{"compound": "Zr₃VC₄", "space_group": "Pm-3m, #221", "method": "PET-OMat-S (machine-learned potential)", "Voigt–Reuss–Hill shear modulus [GPa]": 161.7, "E_VRH [GPa]": 391.5, "stiffness matrix element C11 [GPa]": 468.4, "stiffness matrix element C12 [GPa]": 104.2, "stiffness matrix element C44 [GPa]": 149.3, "Poisson's ratio (Hill)": 0.211}
{"compound": "NbSSe", "space_group": "R3m, #160", "method": "r2SCAN+rVV10", "near-Fermi-level density of states (DOS, window half-width ≈ 0.2 eV) [states/eV per atom]": 0.896, "⟨vF⟩ [10⁵ m/s]": 2.239}
{"compound": "EuSmB4C8", "space_group": "P4/mmm", "method": "PBE+U", "cell parameter a [Å]": 4.426, "unit-cell edge length c [Å]": 7.267}
{"compound": "antifluorite Mg₂Sn", "space_group": "Fm-3m, #225", "method": "PBE", "remark": "doubtful", "near-Fermi-level density of states (DOS, window half-width ≈ 0.2 eV) [states/eV per atom]": 0.099}
{"compound": "Sb2Te3", "space_group": "Pnma", "method": "r2SCAN+D3(BJ)", "remark": "doubtful: it includes the strain energy of another functional's geometry", "enthalpy of formation [eV/atom]": -0.09, "measured": "Sb2Te3 (rhombohedral, R-3m): formation enthalpy -56.5 kJ/mol (298 K)"}
{"compound": "Ca₂CoCrO₅", "space_group": "Cc, #9", "method": "r2SCAN", "calculated Eg sampled on the k-grid (possibly larger than the full-zone gap, set to 0 when less than 0.1 eV) [eV]": 0.49}
{"compound": "Ti4Cr2CN", "space_group": "P-3m1", "method": "PET-OMat-S (machine-learned potential)", "Voigt–Reuss–Hill shear modulus [GPa]": 23.41, "E_VRH [GPa]": 67.29, "stiffness matrix element C11 [GPa]": 215.5, "stiffness matrix element C12 [GPa]": 194.5, "stiffness matrix element C13 [GPa]": 123.3, "stiffness matrix element C33 [GPa]": 300.8}
{"compound": "InCu₇O₄", "space_group": "C2/m, #12", "method": "PBE", "average volume per atom [Å^3/atom]": 14.9}
{"compound": "Hf3S4Se2", "space_group": "P-3m1", "method": "PBE+D3(BJ)", "stiffness matrix element C44 [GPa]": 12.75}
{"compound": "Al4PAs3", "space_group": "Pmm2", "system": "+3% biaxial strain in the (001) plane, other dimensions held", "method": "PBEsol", "hole effective mass (harmonic mean over directions) [m_0]": 0.240, "strain energy per atom [meV atom⁻¹]": 19.75, "avg. in-plane stress (+ = tension) [GPa]": 4.507}
{"compound": "PbHfNAs", "space_group": "P3m1", "method": "rev-vdW-DF2", "enthalpy of formation [eV/atom]": -0.55}
{"compound": "Hf₅CN₄", "space_group": "R-3m, #166", "system": "-0.8% equibiaxial strain in (0001)", "method": "PBEsol", "average volume per atom [Å^3/atom]": 11.5}
{"compound": "Tl6SiGeF14", "space_group": "Cmmm", "system": "at 1.5 GPa", "method": "revPBE", "calculated lowest direct band-gap energy E_dir [eV]": 3.546}
{"compound": "cubic CdS", "space_group": "F-43m, #216", "system": "biaxially strained by +1.5% in the (110) plane, cell otherwise fixed", "method": "PBEsol", "remark": "doubtful", "one-third of the trace of the high-frequency dielectric tensor": 6.567, "orientationally averaged refractive index in the long-wavelength limit": 2.562, "measured": "unstrained CdS (hawleyite, F-43m): refractive index 2.5 (at 589 nm); unstrained CdS (zincblende, F-43m): electronic permittivity 5.27"}
{"compound": "ordered Mg₀.₅Cd₀.₅F₂", "space_group": "Cmmm, #65", "system": "-3% equibiaxial strain in (010)", "method": "PBEsol", "remark": "doubtful", "lowest optical-branch frequency at the BZ center (negative for an imaginary mode) [1/cm]": -76.88}
{"compound": "Ba₂CdGeO₅", "space_group": "Pmm2, #25", "method": "MACE-MPA-0 (machine-learned potential)", "lowest optical-branch frequency at the BZ center (negative for an imaginary mode) [1/cm]": -297.9}